Simulation summary

With r²SCAN, we obtain for the (01-12) facet of In2(CN2)3 in No. 167 (N-terminated, with C beneath, from the bulk band edges) an ionization potential (IP) of 6.76 eV.

Calculations on the (011) facet of Ba3SiS5 in No. 62 (S-terminated, with Ba beneath, from the bulk band edges) with HSE06 yield an ionization potential (IP) of 4.66 eV.